Task: estimate the MACE-MPA-0 (machine-learned potential) result for a neutral Ge vacancy (site 4 of 5) in Ge5S2SeTe2 (space group P1) (50-atom cell, from the pure elements).
Answer: formation energy E<sub>f</sub> -0.02 eV

Task: estimate the TM result for the neutral V<sub>Hf</sub> defect (14-fold site) in Hf<sub>3</sub>Rh<sub>4</sub>In (space group R-3m, No. 166) (32 atoms per supercell, pure elements as reference) (remark: doubtful: it includes the strain energy of another functional's geometry).
Answer: formation energy E<sub>f</sub> 2.97 eV

Task: estimate the PBEsol result for the neutral Zr<sub>V</sub> defect in ordered Hf<sub>0.5</sub>Zr<sub>0.5</sub>V<sub>2</sub> (space group F-43m, No. 216) (24 atoms per supercell, pure elements as reference).
Answer: formation energy E<sub>f</sub> 0.61 eV

Task: estimate the LDA result for the neutral V<sub>Pt</sub> defect in PtCu<sub>2</sub>Al<sub>2</sub> (space group P3m1, No. 156) (30 atoms per supercell, pure elements as reference) (remark: doubtful: it includes the strain energy of another functional's geometry).
Answer: formation energy E<sub>f</sub> 3.15 eV

Q: What does PBEsol give for the neutral Zn<sub>Mg</sub> defect (next to 1 Ir, 3 Mg and 12 Zn) in Mg<sub>3</sub>IrZn<sub>8</sub> (space group P3m1, No. 156) (36 atoms per supercell, pure elements as reference)?
A: The formation energy E<sub>f</sub> is 0.74 eV.

Q: What does rev-vdW-DF2 give for the neutral V<sub>La</sub> defect in La<sub>2</sub>Rh<sub>3</sub>PtP<sub>4</sub> (space group C222, No. 21) (30 atoms per supercell, pure elements as reference) (remark: doubtful: it includes the strain energy of another functional's geometry)?
A: The formation energy E<sub>f</sub> is 5.18 eV.

Task: estimate the PBEsol result for the neutral Mg<sub>In</sub> defect (site 4 of 5) in MgIn<sub>12</sub>Sn<sub>3</sub> (space group P4/mmm, No. 123) (32 atoms per supercell, pure elements as reference).
Answer: formation energy E<sub>f</sub> -0.27 eV

Task: estimate the r²SCAN+rVV10 result for a neutral Sb vacancy (site 1 of 4) in Ge2Sb4STe7 (space group Cm) (42-atom cell, from the pure elements) (remark: doubtful: it includes the strain energy of another functional's geometry).
Answer: formation energy E<sub>f</sub> 1.40 eV

Task: estimate the r2SCAN result for the neutral V<sub>K</sub> defect (9-fold site) in K<sub>7</sub>NbAs<sub>4</sub> (space group Pmn2<sub>1</sub>, No. 31) (24 atoms per supercell, pure elements as reference).
Answer: formation energy E<sub>f</sub> 1.13 eV

Q: What does HSE06 give for a neutral Mg vacancy in MgYHgTl (space group F-43m) (32-atom cell, from the pure elements) (remark: doubtful: it includes the strain energy of another functional's geometry)?
A: The formation energy E<sub>f</sub> is 1.07 eV.

Task: estimate the vdW-DF-cx result for the neutral V<sub>Sn</sub> defect (site 2 of 2) in a sheet of NbSn<sub>3</sub>S<sub>8</sub> (36 atoms per supercell, pure elements as reference) (remark: doubtful: it includes the strain energy of another functional's geometry).
Answer: formation energy E<sub>f</sub> 4.29 eV

Task: estimate the HSE06 result for a neutral Sb vacancy in Sn3Sb4 (space group P-43m) (28-atom cell, Sb-rich) (remark: doubtful: it includes the strain energy of another functional's geometry).
Answer: formation energy E<sub>f</sub> 1.41 eV

Task: estimate the r2SCAN result for the neutral In<sub>La</sub> defect (10-fold site) in La<sub>3</sub>In<sub>4</sub>Ge (space group I4/mcm, No. 140) (32 atoms per supercell, pure elements as reference).
Answer: formation energy E<sub>f</sub> 2.72 eV

Q: What does r2SCAN give for the neutral H<sub>i</sub> defect in SrMg<sub>3</sub>Ag<sub>2</sub> (space group P6/mmm, No. 191) (36 atoms per supercell, pure elements as reference)?
A: The formation energy E<sub>f</sub> is -0.44 eV.

Task: estimate the AM05 result for the neutral Ti<sub>Si</sub> defect (next to 5 Si, 1 Ti, 3 W and 1 Zr) in ordered Zr<sub>0.5</sub>Ti<sub>0.5</sub>WSi<sub>4</sub> (space group C222, No. 21) (24 atoms per supercell, pure elements as reference) (remark: doubtful: it includes the strain energy of another functional's geometry).
Answer: formation energy E<sub>f</sub> 0.80 eV

Q: What does rVV10 give for the neutral Sn<sub>i</sub> defect in NbSn<sub>2</sub>S<sub>6</sub> (space group R-3, No. 148) (36 atoms per supercell, pure elements as reference)?
A: The formation energy E<sub>f</sub> is -0.84 eV.

Q: What does r²SCAN+D4 give for the neutral V<sub>N</sub> defect (site 1 of 4) in ordered In<sub>2.5</sub>Al<sub>0.5</sub>N<sub>2</sub>As (space group P3m1, No. 156) (36 atoms per supercell, pure elements as reference)?
A: The formation energy E<sub>f</sub> is 1.04 eV.

Task: estimate the r²SCAN+rVV10 result for the neutral V<sub>As</sub> defect (site 3 of 4) in ordered GaAs<sub>0.625</sub>Sb<sub>0.375</sub> (space group Pmm2, No. 25) (32 atoms per supercell, pure elements as reference).
Answer: formation energy E<sub>f</sub> 3.64 eV

Task: estimate the LAK result for the neutral Cu<sub>i</sub> defect in AcHgO<sub>6</sub>I (space group P312, No. 149) (27 atoms per supercell, pure elements as reference) (remark: doubtful: it includes the strain energy of another functional's geometry).
Answer: formation energy E<sub>f</sub> 2.43 eV

Q: What does LDA give for the neutral Ga<sub>Al</sub> defect (site 3 of 3) in In<sub>2</sub>Ga<sub>2</sub>Al<sub>3</sub>As<sub>7</sub> (space group Cm, No. 8) (56 atoms per supercell, pure elements as reference) (remark: doubtful: it includes the strain energy of another functional's geometry)?
A: The formation energy E<sub>f</sub> is 0.34 eV.

Task: estimate the PET-OMat-S (machine-learned potential) result for the neutral Si<sub>Ni</sub> defect in TaNiSi (space group Pnma, No. 62) (24 atoms per supercell, pure elements as reference).
Answer: formation energy E<sub>f</sub> 1.27 eV

Task: estimate the LDA result for a neutral Ga-on-Zn antisite (site 3 of 3) in ScZn3GaO6 (space group R3m) (33-atom cell, from the pure elements) (remark: doubtful: it includes the strain energy of another functional's geometry).
Answer: formation energy E<sub>f</sub> 0.16 eV

Task: estimate the r²SCAN+D3(BJ) result for a neutral In vacancy (next to 2 As and 2 P) in In3Ga5P5As3 (space group Pmm2) (32-atom cell, from the pure elements).
Answer: formation energy E<sub>f</sub> 2.70 eV

Q: What does MS-PBEl give for the neutral H<sub>i</sub> defect in ordered In<sub>0.375</sub>Ga<sub>0.625</sub>N (space group Cm, No. 8) (32 atoms per supercell, pure elements as reference) (remark: doubtful: it includes the strain energy of another functional's geometry)?
A: The formation energy E<sub>f</sub> is 1.88 eV.

Task: estimate the GAM result for a neutral Ir vacancy in SrIrZnGa (space group R3m) (32-atom cell, from the pure elements) (remark: doubtful: it includes the strain energy of another functional's geometry).
Answer: formation energy E<sub>f</sub> 0.80 eV

Task: estimate the r²SCAN+rVV10 result for the neutral K<sub>i</sub> defect in K<sub>2</sub>MgCoH<sub>6</sub> (space group P-3, No. 147) (30 atoms per supercell, pure elements as reference) (remark: doubtful: the cells may be in different spin or electronic states, so their differences needn't come from the stated change).
Answer: formation energy E<sub>f</sub> 1.28 eV

Q: What does PBEsol give for the neutral V<sub>Sn</sub> defect in LiScPdSn (space group F-43m, No. 216) (32 atoms per supercell, pure elements as reference)?
A: The formation energy E<sub>f</sub> is 4.01 eV.

Q: What does r²SCAN+SOC give for the neutral V<sub>Bi</sub> defect (site 3 of 3) in Sr<sub>4</sub>Sn<sub>2</sub>Bi<sub>5</sub> (space group P-1, No. 2) (33 atoms per supercell, pure elements as reference) (remark: doubtful: it includes the strain energy of another functional's geometry)?
A: The formation energy E<sub>f</sub> is 0.54 eV.

Task: estimate the PET-OMat-S+D3(BJ) (machine-learned potential) result for the neutral V<sub>Ga</sub> defect in ordered Ga<sub>0.5</sub>Al<sub>0.5</sub>Se<sub>0.5</sub>S<sub>0.5</sub> (space group P-3m1, No. 164) (32 atoms per supercell, pure elements as reference).
Answer: formation energy E<sub>f</sub> 1.36 eV

Task: estimate the HSE06 result for a neutral N vacancy (site 2 of 2) in Ca3CrN3 (space group Cmcm) (28-atom cell, from the pure elements) (remark: doubtful: it includes the strain energy of another functional's geometry).
Answer: formation energy E<sub>f</sub> 3.10 eV

Q: What does HSE06 give for the neutral K<sub>Na</sub> defect in ordered K<sub>0.5</sub>Na<sub>0.5</sub>MgP (space group P4mm, No. 99) (24 atoms per supercell, pure elements as reference) (remark: doubtful: it includes the strain energy of another functional's geometry)?
A: The formation energy E<sub>f</sub> is -0.13 eV.

Q: What does r²SCAN+SOC give for the neutral V<sub>Mo</sub> defect in ordered Ta<sub>1.5</sub>Nb<sub>0.5</sub>Mo (space group P4/mmm, No. 123) (24 atoms per supercell, pure elements as reference) (remark: doubtful: it includes the strain energy of another functional's geometry)?
A: The formation energy E<sub>f</sub> is 3.39 eV.